DFT results

1. rhombohedral NiGa2O4 [R3m]: r2SCAN+U energy separation to the next valence band of the same spin 0.19 eV